| compound | space group | functional | result |
|---|---|---|---|
| Ba2CuAu3Al4 | P-4m2 | r2SCAN | Ba 5d projected DOS at the Fermi level (states/eV per Ba atom) 0.78; Cu 3d projected DOS at the Fermi level (states/eV per Cu atom) 0.12; Au 5d projected DOS at the Fermi level (states/eV per Au atom) 0.093; Al 3p projected DOS at the Fermi level (states/eV per Al atom) 0.83 |
| Rh2IrO6 | Pnnm | r2SCAN | bandgap calculated with spin–orbit coupling (SOC) 0.00 eV |
| RhSnBi | F-43m | r2SCAN | real relative permittivity (n² − k²) at 633 nm -5.0; imaginary dielectric function ε_2(633 nm) 23 |
| CoGaCrO4 | P4_122 | r2SCAN+U | number of 3d electrons per cobalt atom in filled states 7.2; centre of gravity of the occupied Co 3d states with respect to the top of the valence band -2.70 eV; number of 4s electrons per gallium atom in filled states 0.5; centre of gravity of the occupied Ga 4s states with respect to the top of the valence band -6.37 eV; number of 4p electrons per gallium atom in filled states 0.7; centre of gravity of the occupied Ga 4p states with respect to the top of the valence band -4.74 eV |